First-principles data

## cation-anion co-doped Hf0.5Zr0.5O2 (Al on 3.12% of metal sites, F on 1.56% of anion sites) in the antipolar orthorhombic Pbca phase, stress-free, one quasi-random Zr16Hf15AlO63F cell
r²SCAN+rVV10 results
mean q_B(Al): 2.60 e
mean q_B(Hf): 2.73 e
mean q_B(Zr): 2.69 e
mean q_B(O): -1.36 e
mean q_B(F): -0.83 e

## the aqueous cleavage of the Ga-Sb bond of Ga(OH)2(H2O)-SbH2 (a cluster model of GaSb) by HCl, 3 further explicit waters, etchant at 1 mol/L, its parts already together, a path on which the metal first binds the new group
ωB97M-V/SMD//B3LYP-D4 results
remark: this method missed its lab check; the change with temperature is unreliable; the metal has fewer neighbors than in many solids, so may react far more easily than its film; the metal may hold too few waters; ωB97M-V's barriers on metals are below measured ones
Gibbs free energy barrier at 80 °C (largest rise from the reactants or any preceding minimum): 101.4 kJ mol⁻¹
log10(k_Eyring/s⁻¹) per bond at 80 °C with 1 mol/L pre-associated etchant: -2.1

## GaN, Sc–vacancy defect pair (Sc_Ga–V_N), net spin 0 μB at charge +3 and 1 μB at charge +2, in a metastable form at charge +2
DD-r²SCAN results
remark: the pair isn't bound at some charges; such values missed their lab check
vertical emission energy for recombination of a conduction band electron with the defect in charge state +3: 1.97 eV
vertical photoionization energy for hole emission from charge state +3: 1.72 eV

## the gas-phase dissociative ionization e⁻ + RhCp(C2Me2)(CO) → Rh(C2Me2)(CO)⁺ + Cp + 2 e⁻, C2Me2: 2-butyne
B2GP-PLYP-D3(BJ)//ωB97X-D3(BJ) results
remark: not checked against measurements
thermodynamic threshold (T = 0 K): 10.57 eV